Calculations on In<sub>3</sub>Al<sub>2</sub>Ga<sub>2</sub>P<sub>2</sub>As<sub>5</sub> [Cm] with DD-RSH-CAM yield a calculated bandgap energy of 1.47 eV.
With DFT-HSE06, we obtain for YCu<sub>3</sub>Ga<sub>2</sub> [P6<sub>3</sub>/mmc] (remark: doubtful: it includes the strain energy of another functional's geometry) a formation energy of -0.37 eV/atom.
With DFT-HSE06, we obtain for Sr<sub>3</sub>Gd<sub>4</sub>O<sub>9</sub> [R3] a calculated width of the largest electronic gap close to E<sub>F</sub> of 4.613 eV, a calculated occupied-unoccupied gap of 4.613 eV and a maximum local spin moment of 6.920 μ_B.
With GAM, we obtain for a film, in (110) orientation, of FeSi<sub>2</sub> (≈8 Å thick, Fe → Mn substitution at the outermost Fe sites) (remark: doubtful) an electronic DOS in a window of about ±0.2 eV centered on the Fermi energy of 0.614 states/eV per atom, a spin polarization near the Fermi level of 15.26 % and a maximum local spin moment of 3.079 μ_B.
Calculations on Al substituting for Co in hcp Co [P63/mmc] (1 in 36) with r2SCAN+rVV10 yield a substitutional energy of -0.45 eV.
Calculations on a neutral Al-on-Hf antisite (12-fold site) in Hf6MoAl [C2/m] (32-atom cell) with DFT-r2SCAN yield an electronic DOS in a window of about ±0.4 eV centered on the Fermi energy of 0.826 states/eV per atom.
Calculations on RhCoAl<sub>2</sub> [Fm-3m] with AM05 yield an electronic DOS in a window of about ±0.4 eV centered on the Fermi energy of 0.408 states/eV per atom.
Calculations on MgBe2Zn2S5 [R3m] with N12-SX yield an electron band mass of 0.44 mₑ.